Calculated properties

We ran r²SCAN on Ga₅Zn in P4/mmm and found that its resistivity times mean free path along worst axis is 7.96 ×10⁻¹⁶ Ω m².

When PaLi₂S₃ in C2/m is calculated with r²SCAN shifted to the HSE06 gap, the calculated onset above band gap is 0.03 eV, the onset of direct absorption at 10 per μm is 4.43 eV, the direct absorption at 589 nm is 6.1 per μm and the efficiency of an ideal solar cell 0.5 μm thick by direct absorption is 20.5 %.

When GaNi₈Si₂ in C2/m is calculated with r²SCAN, the elastic constant (C44) is 106 GPa, the elastic constant (C55) is 26.8 GPa, the elastic constant (C66) is 108 GPa, the elastic constant (C15) is -3.9 GPa, the elastic constant (C25) is 30.6 GPa and the elastic constant (C35) is 10.7 GPa.

When NiAgBr₆ in P1̄ is calculated with r²SCAN+U+rVV10, the volume is 27.9 Å³ per atom.

When CuSbF6 in R-3 is calculated with r²SCAN, the states at Fermi level with spin-orbit coupling is 0.19 per eV per atom.

We ran r²SCAN+rVV10 on Bi₂Ba₃Na₃As in P6̄2m and found that its mean Bader charge (Na) is 0.77 e, its mean Bader charge (Ba) is 1.22 e, its mean Bader charge (Bi) is -1.94 e and its mean Bader charge (As) is -2.09 e.

When PdNaH₂F₈ in P1̄ is calculated with HSE06, the calculated band gap is 1.61 eV.

When AuNiNb in P6̄m2 is calculated with r²SCAN, the calculated band gap with spin-orbit coupling is 0.00 eV.

We ran r²SCAN+U on VTi₂Na₃O₆ in P1̄ and found that its magnetic moment is 0.00 μB per atom.

We ran r²SCAN+U on NpTlBr₅ in C2/c and found that its mean Bader basin volume (Tl) is 34.4 Å³, its mean Bader basin volume (Np) is 19.8 Å³ and its mean Bader basin volume (Br) is 41.0 Å³.

We ran r²SCAN+rVV10 on In₂BiNaCl₆ in P2₁/c and found that its mean Bader basin volume (Na) is 9.1 Å³, its mean Bader basin volume (Bi) is 19.9 Å³, its mean Bader basin volume (In) is 29.9 Å³ and its mean Bader basin volume (Cl) is 32.5 Å³.

We ran r²SCAN+rVV10 on InMnBa₂S₅ in Cmc2₁ and found that its magnetic moment is 0.00 μB per atom.

When SrIBr2 in C2/m is calculated with r²SCAN+rVV10, the formation energy is -1.75 eV per atom.

We ran r²SCAN+U+rVV10 on Co(O2)F2 in P2/c and found that its hole mass (along c) is 14 m_e.

We ran r²SCAN on Li₆Si₂O₇ (hexalithium disilicate) in P4̄2₁m and found that its hole mass (in the ab plane) is 14 m_e and its hole mass (along c) is 5.3 m_e.

We ran r²SCAN shifted to the HSE06 gap on Mg3Nb6O11 in P-3m1 and found that its refractive index at 589 nm (across c) is 3.11 and its refractive index at 589 nm (along c) is 2.88.